Computed values

interstitial H in amorphous InGaZnO4 (cooled at 3 K/ps) (168-atom sample no. 6) was studied in HSE06 (relaxed in HSE06) (remark: a learned potential made the glass; not checked against measurements; the RPA puts such levels lower in energy), where its position of the (+1/-1) defect level below the bottom of the conduction band (energetically most favourable site for each charge, hydride centres only at -1) equals -1.02 eV and its EC − ε(+1/-1) with each charge state at its lowest-energy site equals -0.67 eV.